2H-WSe2 (P63/mmc) with S on 6.25% of the Se sites (2.0×10²¹ cm⁻³), bulk layered crystal, periodic array of neutral dopants, at the undoped r2SCAN+rVV10 lattice, no spin-orbit coupling by LAK on r2SCAN+rVV10 geometries (remark: not checked against measurements) => energy of the conduction valley at 0.25 of the way from K to H relative to the band edge (undoped host) 0.263 eV, change on doping in the energy of the conduction valley at 0.25 of the way from K to H relative to the band edge -0.039 eV, depth of the valence valley at K below the valence band edge (undoped host) 0.223 eV, change on doping in the depth of the valence valley at K below the valence band edge 0.040 eV
2H-MoSe2 (P63/mmc) with W on 4.17% of the Mo sites (6.7×10²⁰ cm⁻³), bulk layered crystal, periodic array of neutral dopants, at the undoped r2SCAN+rVV10 lattice, no spin-orbit coupling by HSE06 on r2SCAN+rVV10 geometries (remark: not checked against measurements) => energy of the conduction valley at 0.25 of the way from K to H relative to the band edge (undoped host) 0.170 eV, change on doping in the energy of the conduction valley at 0.25 of the way from K to H relative to the band edge 0.003 eV, depth of the valence valley at K below the valence band edge (undoped host) 0.272 eV, change on doping in the depth of the valence valley at K below the valence band edge -0.003 eV